Computed values

Ti3Ni3ZnSi2 in P-62m / r2SCAN / bulk modulus K 172 GPa
tetragonal Lu2BiO4I in P4/nmm / PBE / volumetric mass density 8.63 g/cm^3 / decomposition energy (negative if stable) 116 meV/atom / cohesion energy 5.53 eV atom⁻¹
monoclinic Cu2NiO3 in C2/c / r2SCAN / volumetric mass density 6.74 g/cm^3 / decomposition energy (negative if stable) 41 meV/atom / cohesion energy 4.35 eV atom⁻¹
monoclinic Ca2VReO6 in P2_1/c / r²SCAN+U / largest site-resolved magnetic moment 1.40 μ_B / μ_0M_s 0.00 T / energy change from FM to the most stable non-FM ordering -64 meV per magnetic atom
CsBaBr3 in Pnma / r²SCAN+rVV10 / net magnetic moment μ 0.0 μ_B/atom
orthorhombic LaGdCuO4 in Cmcm / r2SCAN / calculated bandgap 0.3 eV [observed: LaGdCuO4 (phase not stated): optical gap = 1.8 eV (single crystal, in the basal plane, 290 K, charge-transfer gap, taken at optical conductivity peak, reflectivity)]
rhombohedral SnP2S6 in R3 / r2SCAN / formation energy from the elements -0.4 eV atom⁻¹
tetragonal ScZrPd in I4mm / r2SCAN / volumetric mass density 6.76 g/cm^3 / decomposition energy (negative if stable) 117 meV/atom / cohesion energy 5.09 eV atom⁻¹ / electronic DOS g(E_F) 0.88 per eV per atom
orthorhombic Li5PO in Pnma / r²SCAN+rVV10 / net magnetic moment μ 0.0 μ_B/atom
Y7ScO12 in R-3 / r2SCAN / atomic volume 15 Å³/atom
NaSr2LaSe4 in Cmmm / r2SCAN / atomic volume 30 Å³/atom
cubic Mo6AlGe in Pm-3 / PBE / formation energy from the elements -0.2 eV atom⁻¹
RbSn2IF4 in Amm2 / HSE06 / net magnetic moment μ 0.0 μ_B/atom
tetragonal YIrPtSnSi in P4/nmm / r2SCAN / volumetric mass density 11.07 g/cm^3 / cohesion energy 6.04 eV atom⁻¹ / electronic DOS g(E_F) 0.33 per eV per atom
monoclinic La2LuTiO6 in P2_1/c / r2SCAN / volumetric mass density 7.31 g/cm^3 / decomposition energy (negative if stable) 27 meV/atom / cohesion energy 7.02 eV atom⁻¹
rhombohedral Ta3Nb3Sn2 in R-3 / PBE / net magnetic moment μ 0.0 μ_B/atom